formula & system & functional & remark & lower limit of log10 of the uptake rate on Mo(110) over that on SiO2 (150 °C) & lower limit of log10 of the uptake rate on Mo(110) over that on SiO2 (250 °C) & lower limit of log10 of the uptake rate on Mo(110) over that on SiO2 (350 °C) & upper limit of log10 of the uptake rate on Mo(110) over that on SiO2 (150 °C) & upper limit of log10 of the uptake rate on Mo(110) over that on SiO2 (250 °C) & upper limit of log10 of the uptake rate on Mo(110) over that on SiO2 (350 °C) \\
\hline
clean molybdenum (110) versus OH-terminated amorphous SiO$_{2}$ (4.1 OH/nm²) & initial uptake of HfCl4 after the inhibitor butanal (100 Pa; a full layer wherever it stays), partial pressure of the precursor: 10 Pa & transition-state theory on optB88-vdW//r2SCAN+rVV10 (no better than guessing on published processes) & r2SCAN+rVV10 missed its lab check on sticking probabilities; first steps on ideal surfaces, not a film's selectivity; one patch of a glass that a learned potential made; the limits are for a further step that takes 1 s or no time; the slab has a lower form; this approach missed its lab check on selectivity; uptake on Mo(110) may be too high & -19.4 & -18.9 & -18.6 & -10.0 & -8.8 & -7.9 \\